We ran r²SCAN+rVV10 on the etch step (*O)2SiF2 + H2S(g) → (*O)SiF2(SH) + *OH (H2S breaking the Si-O back bond) on α-quartz SiO2(0001) with 9.7 geminal silanols per nm² (1.44 nm² cell) (remark: not checked against measurements) and found that its energy change on adsorption of the intact reactant (negative if bound) is -0.50 eV and its reaction energy ΔEr (product relative to isolated reactants) is 0.38 eV. We ran HSE06-D3(BJ)//r²SCAN+rVV10 on the etch step NF3(g) → F (on 1 Si) + NF2 (on 1 Si) (NF3 breaking its N-F bond) on clean silicon (100) surface with buckled Si-Si dimers and p(2×2) periodicity (cell area 1.18 nm²) (remark: not checked against measurements) and found that its energy of adsorption before the reaction step (negative if bound) is -0.19 eV and its ΔE from the separated reactants to the product is -4.54 eV. We ran r²SCAN+rVV10 on the etch step CH3Cl(g) → CH3 (on 1 O) + Cl (on 1 Hf) (CH3Cl breaking its C-Cl bond) on bare amorphous HfO2 (1.19 nm² cell) (remark: not checked against measurements; one patch of a glass that a learned potential made) and found that its energy of adsorption before the reaction step (negative if bound) is -1.08 eV and its ΔE from the separated reactants to the product is -1.82 eV. When the etch step HF(g) → F (on 1 Zn) + H (on 1 O) (HF splitting its H-F bond, starting over Zn and O) on pristine amorphous InGaZnO₄ surface (cell area 1.16 nm²) is calculated with RPBE//r²SCAN+rVV10 (remark: not checked against measurements; one patch of a glass that a learned potential made), the energy of adsorption before the reaction step (negative if bound) is -0.21 eV, the ΔE from the separated reactants to the product is -1.19 eV and the energy of the lowest-lying product found for the same dissociation relative to the separated reactants (connectivity may differ from that written) is -1.29 eV. When the etch step (*Ge)SiF3 + H(g) → *Ge• + SiHF3(g) (H• breaking the last Si-Ge back bond, from the Si side; once the site has reacted with 2 F2) on Si0.5Ge0.5(100)-(2×1), with one F on each dimer atom (at a site where one Si atom starts bonded to F at 1.56, F at 1.59, F at 1.59, Ge at 2.36 Å, 1.22 nm² cell) is calculated with HSE06-D3(BJ)//r²SCAN+rVV10 with a CCSD(T) cluster correction (remark: not checked against measurements; one random arrangement of the alloy), the energy of adsorption before the reaction step (negative if bound) is -0.02 eV. We ran RPBE//r²SCAN+rVV10 on the etch step *NH + HF(g) → F (on 1 Ga) + *NH-H (HF splitting its H-F bond) on GaN(10-10), with one F on each top Ga and one H on each top N (0.99 nm² cell) (remark: not checked against measurements) and found that its energy change on adsorption of the intact reactant (negative if bound) is -0.20 eV and its reaction energy ΔEr (product relative to isolated reactants) is 1.40 eV. We ran rev-vdW-DF2//r²SCAN+rVV10 on the reaction O-H* + Si2H6 → O-SiH3* + SiH4 (first ligand exchange) on hydroxylated α-Al2O3(0001), with 15.3 bridging OH per nm² (1.37 nm² cell) (remark: not checked against measurements) and found that its energy of adsorption before reaction, with negative values for bound states is -0.36 eV, its reaction energy ΔE, separated reactants → separated products is 0.55 eV, its reaction energy from separated reactants to separated products, best site found is -1.05 eV, its energy of reaction from isolated reactants to adsorbed products, before any product desorbs is 0.25 eV and its energy cost of desorbing the gaseous product from the surface is 0.30 eV. When the ligand transfer Cl* + Al(CH3)3 → CH3* + AlCl(CH3)2, which hands CH3 to a top Cu atom (originally bonded to 4 Cl) on CuCl₂ (001) surface (cell area 1.67 nm²) is calculated with HSE06-D3(BJ)//r²SCAN+rVV10 (remark: not checked against measurements; a lower magnetic state may exist; its electronic state is in doubt), the energy of adsorption before the reaction step (negative if bound) is -0.52 eV, the overall reaction energy, separated reactants to separated products is 0.37 eV, the energy of reaction from the isolated reactants to the adsorbed products, without desorption is 0.31 eV and the desorption energy of the gaseous reaction product is 0.06 eV. We ran RPBE//r²SCAN+rVV10 on the reaction Ti(NMe2)4 → Ti(NMe2)3* + NMe2* (dissociative adsorption) on (2×1)-O/Mo(110) with 1/2 ML of O at 3-fold sites (surface supercell of 1.12 nm²) (remark: not checked against measurements) and found that its energy of adsorption before reaction, with negative values for bound states is 1.61 eV, its ΔE_rxn from the separated reactants to the product is 1.46 eV and its E_rxn at the most stable site found (product vs. separated reactants) is 0.36 eV. We ran RPBE//r²SCAN+rVV10 on the reaction SiHCl3(g) → SiHCl2* + Cl* (dissociative adsorption) at the two atoms of one dimer (bare Si and bare Si) on otherwise H-covered Si(001)-2×1, with one Sb atom in the nearest like top site that isn't bonded to the site (no H on Sb, 2.36 nm² cell) (remark: not checked against measurements) and found that its energy of adsorption before reaction, with negative values for bound states is 0.13 eV and its ΔE_rxn from the separated reactants to the product is -1.52 eV. When the etch step (*N)2(*NH)SiF + H2O(g) → (*N)(*NH)SiF(OH) + *NH (H2O breaking the Si-N back bond (to *N)) on beta-Si₃N₄ (0001) surface bearing 6.0 NH₂ and 6.0 NH per nm² (cell area 1.50 nm²) is calculated with RPBE//r²SCAN+rVV10 (remark: not checked against measurements), the energy of adsorption before the reaction step (negative if bound) is -0.15 eV, the ΔE from the separated reactants to the product is 0.79 eV and the reaction energy ΔE = E(product) − E(separated reactants), most favorable site found is 0.38 eV. We ran HSE06-D3(BJ)//r²SCAN+rVV10 on the reaction O-ZnEt* + O3 → O-Zn(CH2CH2-OOOH)* (oxidant's insertion; following O-H* + ZnEt2 → O-ZnEt* + C2H6; the grafted Zn is bonded to one O and one OH of the surface) on hydroxylated ZnO (wurtzite) (0001), 5.6 bridging OH/nm^2 (surface supercell of 1.08 nm²) (remark: not checked against measurements; an electron probably moves on adsorption; its electronic state is in doubt; the polar slab has an unscreened field; the surface has already gained unpaired spins) and found that its energy of adsorption before reaction, with negative values for bound states is -0.96 eV. We ran rev-vdW-DF2//r²SCAN+rVV10 on the reaction O-GaMe2* + H2O → O-GaMe(OH)* + CH4 (co-reactant's ligand exchange; following O-H* + GaMe3 → O-GaMe2* + CH4; the grafted Ga is bonded to one O and one OH of the surface) on hydroxylated bixbyite In2O3(111), with 3.4 bridging OH per nm² (1.78 nm² cell) (remark: not checked against measurements) and found that its energy of adsorption before reaction, with negative values for bound states is -0.95 eV, its reaction energy ΔE, separated reactants → separated products is -0.19 eV, its reaction energy from separated reactants to separated products, best site found is -1.08 eV, its energy of reaction from isolated reactants to adsorbed products, before any product desorbs is -0.33 eV and its energy cost of desorbing the gaseous product from the surface is 0.14 eV. When the reaction AsH3(g) → AsH2* + H* (dissociative adsorption; AsH2 goes to the Si atom and H to the C atom) at the two atoms of one dimer (bare Si and bare C) on 2×1 reconstruction of the clean Si(001) surface (surface supercell of 2.36 nm²) is calculated with HSE06-D3(BJ)//r²SCAN+rVV10 (remark: not checked against measurements), the energy of adsorption before reaction, with negative values for bound states is -0.93 eV and the ΔE_rxn from the separated reactants to the product is -2.79 eV. When the ligand transfer F* + SnCl4 → Cl* + SnFCl3, which hands Cl to a top Ga atom (originally bonded to 3 F and 2 O) on fluorinated β-Ga₂O₃(010) with 11.6 F/nm² (cell area 1.37 nm²) is calculated with rev-vdW-DF2//r²SCAN+rVV10 (remark: not checked against measurements; the surface is metastable, as it has a lower form), the energy of adsorption before the reaction step (negative if bound) is -1.07 eV, the overall reaction energy, separated reactants to separated products is -0.05 eV, the energy of reaction from the isolated reactants to the adsorbed products, without desorption is -1.11 eV and the desorption energy of the gaseous reaction product is 1.06 eV. When the etch step (*Ge)2(*GeH)GeF + H2O(g) → (*Ge)2GeF(OH) + *GeH2 (H2O breaking the Ge-Ge dimer bond) on (100) germanium with a 2×1 dimer reconstruction and every dimer atom singly H-terminated (in-plane cell area of 1.28 nm²) is calculated with RPBE//r²SCAN+rVV10 (remark: not checked against measurements), the energy change on adsorption of the intact reactant (negative if bound) is -0.02 eV and the reaction energy ΔEr (product relative to isolated reactants) is 0.27 eV. When the reaction (O)2TiCl2* + H2O → (O)2TiCl(OH)* + HCl (co-reactant's ligand exchange; following O-H* + TiCl4 → O-TiCl3* + HCl and then O-H* + O-TiCl3* → (O)2TiCl2* + HCl; the grafted Ti is bonded to two O of the surface) on hydroxylated anatase TiO₂(001) (4.7 terminal OH nm⁻²) (surface supercell of 1.28 nm²) is calculated with HSE06-D3(BJ)//r²SCAN+rVV10 (remark: not checked against measurements), the energy of adsorption before reaction, with negative values for bound states is -0.66 eV, the reaction energy ΔE, separated reactants → separated products is 0.26 eV, the energy of reaction from isolated reactants to adsorbed products, before any product desorbs is -0.16 eV and the energy cost of desorbing the gaseous product from the surface is 0.42 eV. We ran RPBE//r²SCAN+rVV10 on the reaction Ga(C2H5)3(g) + H* → Ga(C2H5)2* + C2H6(g) (exchange with a surface group; the molecule's C atom bonds to the surface group's H atom, and the rest of the molecule stays on the surface) at a surface N atom on H-covered AlN(000-1) (H on three top atoms in four, 1.00 nm² cell) (remark: not checked against measurements) and found that its energy of adsorption before reaction, with negative values for bound states is -0.05 eV, its reaction energy ΔE, separated reactants → separated products is -0.28 eV, its energy of reaction from isolated reactants to adsorbed products, before any product desorbs is -0.11 eV and its energy cost of desorbing the gaseous product from the surface is -0.17 eV.